Computed values

m-Hf₀.₅Zr₀.₅O₂ (1̄01) slab in vacuum (P21/c, 8 cation layers), Hf and Zr in alternate planes, in-plane lattice relaxed, with areas as cut, bare / r2SCAN+rVV10 (remark: not checked against measurements) / average bond length d_avg of surface O coordinated to 2 metal atoms 1.99 Å / ⟨q_Bader⟩ of surface O_2c -1.28 e / average bond length d_avg of surface O coordinated to 3 metal atoms 2.10 Å / ⟨q_Bader⟩ of surface O_3c -1.30 e
gaseous SnMe3(vinyl), name: trimethyl(vinyl)tin / ωB97X-D3(BJ) / smallest tin–carbon internuclear separation (central atom to ligand) 2.125 Å / longest Sn(center)–C(ligand) distance 2.134 Å / θ_min(C–Sn–C) 107 ° / largest carbon–tin–carbon bond angle 110 °
CH₂C(CH₂)CH₂O* + O* → CH₂C(CH₂)CHO* + OH* on Ru(101̄1) / rev-vdW-DF2 / breaking C-H bond distance at the TS 1.33 Å / d(H–O) at the transition state for the incipient bond 1.23 Å / modulus of the imaginary harmonic frequency of the transition structure on a rigid slab 1309 cm⁻¹ / Bader charge on the adsorbate in the transition state (net) -1.40 e / ΔZPE‡ (forward) -0.17 eV
Al(C₂H₅)₃I on the mixed aluminum/scandium-terminated Al₃Sc (111) surface / r2SCAN+rVV10//rev-vdW-DF2 (remark: the same calculation in rev-vdW-DF2 missed its lab check) / reaction energy to form it from solid aluminum and gaseous CH₄, HI and H₂ 1.87 eV